optB86b-vdW on r2SCAN geometries gives Cr on W's site in WN (Pm-3m) a magnetic moment on the Cr atom of 0.84 μB.

RPBE//rev-vdW-DF2 predicts that CH$_{3}$* on acac-precovered Al$_{3}$Sc(111) (mixed Al–Sc termination, 2.5 acac ligands/nm²) (2.03 nm² cell, acac: acetylacetonate) (remark: the same calculation in rev-vdW-DF2 missed its lab check on clean surfaces; the clean surface's cell may differ in width) has a change in adsorption energy relative to the clean surface (positive = weaker binding) of 0.34 eV.

rev-vdW-DF2 gives an ordered monolayer of the amine C6H7N (R-NH2 → RNH2*, R = phenyl) on pristine Rh(111) (4.6 molecules per nm², 2 per cell) (remark: this kind of calculation missed its lab check; such tilts were far too large; not every molecule is bonded to the surface) a mean tilt angle θ of the tails relative to the surface normal of 40 degrees.

r²SCAN predicts that a pair made of a beryllium atom occupying a gallium lattice site and arsenic on the gallium site (Be$_{Ga}$–As$_{Ga}$) in GaAs (charge 0, Cs symmetry) has a Be–As separation averaged over 4 neighbours of the defect's beryllium atom (64-site supercell, single-k-point sampling) of 2.284 angstrom and a net μ$_{spin}$ of 1 μB.

DD-r2SCAN predicts that a manganese atom occupying an indium lattice site (Mn$_{In}$) in InP (in its lowest form at each charge) has a V$_{rel}$ (q = 0) of -8.2 Å³, a minimum dE_f/dε over defect orientations for biaxial tensile strain in the (001) plane, charge state 0 of 19 meV/%, a biaxial strain coefficient of the defect formation energy ((001) plane, tensile positive), highest value over all orientations, charge state 0 of 61 meV/%, a minimum ∂E$_{form}$/∂ε over orientations, uniaxial tension along [110] with lateral relaxation, charge state 0 of 9 meV/% and a dE_f/dε for uniaxial stress ∥ [110] (ε > 0 in tension, q = 0, max. over orientations) of 30 meV/%.

HSE06 ΔSCF on r2SCAN+rVV10 geometries gives an F atom (in F4Mo; bonded to Mo, and to Hf of the surface) of reacted MoF6 (split into F4Mo (on Hf and O) and 2 × F (on Hf)) on clean (001) face of HfO$_{2}$ in the monoclinic phase (coverage 0.95 per nm²) (remark: not checked against measurements; the surface is metastable, as it has a lower form; other products may be lower) a ΔBE(F 1s) vs. F bonded to Mo in MoF$_{6}$(g) of -1.79 eV.

transition-state theory on RPBE//r2SCAN+rVV10 gives the reaction O-Fe(C5H5)* + H2O + H2O → O-Fe(OH)* + CpH + H2O (co-reactant's ligand exchange; following O-H* + FeCp2 → O-Fe(C5H5)* + CpH; the grafted Fe is bonded to one O and one OH of the surface) on α-cristobalite SiO$_{2}$(101) terminated by 4.9 non-geminal single silanol groups per nm² (1.63 nm² cell) (remark: r2SCAN+rVV10 missed its lab check on barriers) a base-10 logarithm of the rate constant (s⁻¹) at 100 °C, with the adsorbed state as the initial state of 1.9, a base-10 logarithm of the rate constant (s⁻¹) at 200 °C, with the adsorbed state as the initial state of 4.0, a base-10 logarithm of the rate constant (s⁻¹) at 300 °C, with the adsorbed state as the initial state of 5.4 and a base-10 logarithm of the rate constant (s⁻¹) at 400 °C, with the adsorbed state as the initial state of 6.4.

DD-r2SCAN gives a pair made of a fluorine atom occupying an oxygen lattice site and a fluorine atom occupying an oxygen lattice site (F$_{O}$–F$_{O}$) in theta-Al$_{2}$O$_{3}$ (in its lowest form at each charge) (remark: not checked against measurements) a relaxation volume (charge state -1, electron reservoir at the VBM) of 8.5 Å³ and a relaxation volume in charge state -1 with the Fermi level at the conduction band minimum of 1.2 Å³.

ωB97M-V//ωB97X-D3(BJ) predicts that the gas-phase ligand exchange SiH2I2 + Al(N(CH3)2)3 → SiH2IN(CH3)2 + Al(N(CH3)2)2I has an Eckart tunnelling factor κ at 100 °C for the highest TS of 1, an Eckart tunnelling factor κ at 200 °C for the highest TS of 1, an Eckart tunnelling factor κ at 300 °C for the highest TS of 1 and an Eckart tunnelling factor κ at 400 °C for the highest TS of 1.

r²SCAN predicts that a freestanding 1.82 nm (111) film of Nb (#229) (19 atomic layers) (remark: magnetic here, unlike the bulk, perhaps spuriously; functionals differ widely on its moments) has a density of states at the Fermi level of 1.22 states/(eV atom).

RPBE on r2SCAN geometries gives an osmium atom occupying a silicon lattice site (Os$_{Si}$) in Pd$_{2}$Si (#189) (the lowest of the inequivalent sites, rich limits set by the pure elements or spontaneous vacancies, ignoring other compounds) (remark: not checked against measurements) a heat of solution of bulk osmium at the Pd-rich limit of 1.95 eV and a heat of solution of bulk osmium at the Si-rich limit of 3.93 eV.

r2SCAN+rVV10 gives an N atom (bonded to 2 C and Si, and to Ta of the surface) of intact adsorbed SiMe3(NMe2) on pristine Ta(110) (coverage 0.81 per nm²) an interatomic distance between bonded N and C atoms of 1.49 angstrom, an interatomic distance between bonded N and Si atoms of 1.83 angstrom, an adsorbate–substrate bond distance d(N–Ta) of 2.39 angstrom and a vertical distance above the highest heavy atom of the adsorbate-free surface of 2.7 angstrom.

LAK on r2SCAN geometries gives an In atom (bonded to 5 O; to 6 O without the defect; 2.13 Å from the defect) at an O vacancy with one H 3.4 Å away (charge -1; as H on metal; the missing O was bonded to 1 In, 1 Ga and 2 Zn; the metals nearest to the vacant site are In at 1.4 Å, In at 2.1 Å, In at 2.1 Å, Zn at 3.0 Å and Ga at 3.4 Å) in In-Ga-Zn oxide (amorphous, 4:2:3 metal atomic ratio) (remark: such values missed their lab check, which had only other elements; a learned potential made the glass; metals trap two of the electrons, and in HSE06 such forms are almost never as stable as charge +1; the sign means little, as η is near 1) an indium-115 quadrupolar coupling C_Q of 245 MHz.

HSE06 predicts that a pair made of an interstitial hydrogen atom and a phosphorus atom occupying a silicon lattice site (H$_{i}$–P$_{Si}$) in ZrSiO$_{4}$ (#141) (charge -1, spin 1/2, about C1 symmetry, nucleus: H with 1 P at 1.38 Å, part of the defect, 5.06 Å from the atom with the most spin) (remark: this charge is never the stable one) has an A$_{iso}$(¹H) of 0.55 MHz, an electron–nuclear dipolar coupling A$_{dip}$ of ¹H (A∥ = A$_{iso}$ + 2A_dip) of 0.70 MHz and an integrated spin magnetization in the atom's Voronoi volume of 0.002 electrons.

harmonic transition-state theory on rev-vdW-DF2 predicts that the reaction Cu(hfac)(vtms)* → Cu(hfac)* + vtms* on Al-terminated θ-CuAl2(001) precovered with 5.5 C2H5 per nm² (1.83 nm² cell, hfac: hexafluoroacetylacetonate, vtms: vinyltrimethylsilane, SiC5H12) (remark: this method missed its lab check on clean surfaces' barriers; the surface itself rearranges; no saddle was found on the path; may be too fast, as any rise to the separated fragments isn't counted) has a log10(reaction probability per collision from the gas) at 300 °C, site blocking by the layer ignored of -7.6.

r²SCAN gives the bcc Mo(001) / 6.7 F atoms per nm² / bcc Mo(001) junction (listed from the bottom up, close-packed rows parallel) (remark: an idealized interface; a lower electronic state may exist) a net Bader charge per unit area of the F of -5.1 e/nm².